First-principles data

Task: estimate the r2SCAN+SOC result for Pt2CoCr (space group P4/mmm, tetragonal).
Answer: density of states within about 0.2 eV of the Fermi level 1.167 states/eV per atom, largest spin moment on one atom 3.086 μB and largest orbital moment on one atom, in size 0.076 μB

Task: estimate the r2SCAN+rVV10 result for Ag2LaSrSb2 (space group P-3m1, trigonal).
Answer: density of states within about 0.2 eV of the Fermi level 0.354 states/eV per atom

Task: estimate the HSE06 hybrid DFT result for Pt2YMg (space group Fm-3m, cubic).
Answer: density of states within about 0.2 eV of the Fermi level 0.348 states/eV per atom and mean Fermi velocity 9.796 10⁵ m/s

Q: What does r2SCAN meta-GGA give for PdSn2 (space group Fm-3m) (+3% uniaxial strain along [001], other dimensions held)?
A: The density of states within about 0.2 eV of the Fermi level is 0.374 states/eV per atom, the mean Fermi velocity is 9.988 10⁵ m/s, the energy relative to the unstrained cell is 6.890 meV/atom and the uniaxial stress, positive in tension is 3.096 GPa.

Q: What does DFT (PBEsol) give for Sc2TiTe4 (space group Cmmm) (on the lattice of Sc2HfTe4)?
A: The density of states within about 0.2 eV of the Fermi level is 0.644 states/eV per atom, the spin polarisation near the Fermi level is 44.42 % and the largest spin moment on one atom is 0.820 μB.

Task: estimate the r2SCAN+SOC result for VTa5 (space group Cmmm, orthorhombic) (+0.75% (010) biaxial strain).
Answer: density of states within about 0.2 eV of the Fermi level 1.404 states/eV per atom

Q: What does DFT-LDA give for NbHfCN (space group P-6m2, hexagonal)?
A: The density of states within about 0.2 eV of the Fermi level is 0.169 states/eV per atom.

Q: What does r2SCAN meta-GGA give for GaPtCa2O6 (space group R-3, rhombohedral) (under 8 GPa)?
A: The density of states within about 0.2 eV of the Fermi level is 0.500 states/eV per atom.

Q: What does r2SCAN+D3(BJ) give for L12 Pt3In (space group Pm-3m) (+1.6% biaxial strain in the (111) plane)?
A: The density of states within about 0.2 eV of the Fermi level is 0.708 states/eV per atom, the mean Fermi velocity is 4.204 10⁵ m/s, the energy relative to the unstrained cell is 8.423 meV/atom and the mean in-plane stress, positive in tension is 5.099 GPa.

Q: What does rev-vdW-DF2 give for V3TaC2N2 (space group P3m1, trigonal)?
A: The density of states within about 0.2 eV of the Fermi level is 0.748 states/eV per atom.

Task: estimate the r2SCAN meta-GGA result for AgMgSr4 (space group P4/mmm, tetragonal).
Answer: density of states within about 0.2 eV of the Fermi level 1.036 states/eV per atom, Drude plasma energy (mean over directions) 3.622 eV, Drude plasma energy (in the basal plane) 3.675 eV, Drude plasma energy (along c) 3.515 eV, resistivity times mean free path, ρλ (mean over directions) 19.18 10⁻¹⁶ Ω m² and resistivity times mean free path, ρλ (in the basal plane) 18.03 10⁻¹⁶ Ω m²

Q: What does LAK give for CuAgZr4 (space group P4/mmm, tetragonal)?
A: The density of states within about 0.2 eV of the Fermi level is 0.547 states/eV per atom.

Task: estimate the PBEsol+SOC result for VWS2Se2 (space group P3m1, trigonal).
Answer: density of states within about 0.2 eV of the Fermi level 0.323 states/eV per atom, largest spin moment on one atom 0.716 μB and largest orbital moment on one atom, in size 0.001 μB

Task: estimate the r2SCAN+D3(BJ)-ATM result for CuRhCa2N (space group P4/mmm, tetragonal).
Answer: density of states within about 0.2 eV of the Fermi level 0.393 states/eV per atom

Task: estimate the rSCAN result for Ga3ZnY3Ge2 (space group P-62m, hexagonal).
Answer: density of states within about 0.2 eV of the Fermi level 0.310 states/eV per atom

Q: What does DFT-LDA give for In4PNSb2 (space group Amm2, orthorhombic)?
A: The density of states within about 0.2 eV of the Fermi level is 0.328 states/eV per atom.

Task: estimate the DFT (PBEsol) result for Zn3SnSe3Te (space group R3m, rhombohedral).
Answer: density of states within about 0.2 eV of the Fermi level 0.185 states/eV per atom

Task: estimate the HSEsol result for SnSc3 (space group P63/mmc, hexagonal).
Answer: density of states within about 0.2 eV of the Fermi level 1.180 states/eV per atom

Q: What does AM05 give for TaTiNbAu (space group P4mm) (on the lattice of HfTiNbAu)?
A: The density of states within about 0.2 eV of the Fermi level is 0.987 states/eV per atom and the mean Fermi velocity is 3.346 10⁵ m/s.

Q: What does r2SCAN meta-GGA give for Ni2SrGe2 (space group I4/mmm, tetragonal)?
A: The density of states within about 0.2 eV of the Fermi level is 0.587 states/eV per atom, the Drude plasma energy (mean over directions) is 5.181 eV, the Drude plasma energy (in the basal plane) is 5.427 eV, the Drude plasma energy (along c) is 4.649 eV, the resistivity times mean free path, ρλ (mean over directions) is 10.39 10⁻¹⁶ Ω m² and the resistivity times mean free path, ρλ (in the basal plane) is 9.125 10⁻¹⁶ Ω m².

Q: What does DFT (PBEsol) give for Sn3Mg2 (space group R-3m, rhombohedral) (lattice parameters set to Mg2In3 values) (remark: doubtful)?
A: The density of states within about 0.2 eV of the Fermi level is 0.491 states/eV per atom.

Task: estimate the r2SCAN+rVV10 result for Hf3SSeTe4 (space group P3m1, trigonal).
Answer: density of states within about 0.2 eV of the Fermi level 0.142 states/eV per atom, shear modulus (Hill average) 21.20 GPa, Young's modulus (Hill average) 51.40 GPa, elastic constant C11 96.29 GPa, elastic constant C12 18.49 GPa and elastic constant C13 9.48 GPa

Q: What does HISS+SOC give for AlZr3C2N2 (space group P3m1, trigonal) (lattice parameters set to Nb3AlC2N2 values)?
A: The density of states within about 0.2 eV of the Fermi level is 0.413 states/eV per atom.

Q: What does vdW-DF-cx give for LaPdSi (space group P-6m2) (-2.4% uniaxial strain along [1-100]) (remark: doubtful: it relaxed to a cell whose proportions differ from the given one's by over 8%)?
A: The density of states within about 0.2 eV of the Fermi level is 0.836 states/eV per atom, the mean Fermi velocity is 3.401 10⁵ m/s, the energy relative to the unstrained cell is 2.128 meV/atom and the uniaxial stress, positive in tension is -1.057 GPa.